{"formula": "Gd₄O₅F₂", "sg": "R3̄m", "xc": "r2SCAN", "calculated least direct gap [eV]": 4.72}
{"formula": "elpasolite LuNaCs₂F₆", "xc": "HSE06", "calculated least direct gap [eV]": 9.03}
{"formula": "IrMnMgO₆", "sg": "P312", "xc": "r2SCAN", "calculated least direct gap [eV]": 0.72}
{"formula": "SrSnP2Se6", "sg": "Pc", "xc": "HSE06", "calculated least direct gap [eV]": 2.43}
{"formula": "Li₆AsF₃", "sg": "Cmcm", "xc": "r2SCAN", "calculated least direct gap [eV]": 2.82}
{"formula": "Li₇Si₂O₁₀As", "sg": "Pmn2₁", "xc": "HSE06", "calculated least direct gap [eV]": 6.90}
{"formula": "AgCsPO₄", "sg": "Cmme", "xc": "r2SCAN", "calculated least direct gap [eV]": 0.74}
{"formula": "pyrite-type MgTe₂", "sg": "Pa3̄", "xc": "PBE", "calculated least direct gap [eV]": 1.13}
{"formula": "InLiS₂", "sg": "Cm", "xc": "r2SCANh", "calculated least direct gap [eV]": 2.61, "density [g/cm³]": 3.40, "measured": "InLiS2 (Pna21): band gap = 3.59 eV (298 K), density = 3.44 g/cm³ (single crystal, annealed, rose-coloured)"}
{"formula": "RbAg3Se2", "sg": "C2/m", "xc": "HSE06", "calculated least direct gap [eV]": 0.86}
{"formula": "6R-PbI₂", "xc": "HSE06", "calculated least direct gap [eV]": 2.95, "measured": "PbI2 (P-3m1): band gap = 2.3 eV"}
{"formula": "B8 MnO", "xc": "r2SCAN", "calculated least direct gap [eV]": 2.08}
{"formula": "Sb₂O₃", "sg": "Iba2", "xc": "HSE06", "calculated least direct gap [eV]": 3.32, "measured": "Sb2O3 (orthorhombic, Pccn): optical gap = 3.3 eV"}
{"formula": "Mn3O4", "sg": "I41/amd", "xc": "PBE", "calculated least direct gap [eV]": 0.90}
{"formula": "NaCrS2", "sg": "R3m", "xc": "PBE", "calculated least direct gap [eV]": 1.29}
{"formula": "AuInSe2", "sg": "Ibam", "xc": "HSE06", "calculated least direct gap [eV]": 2.10}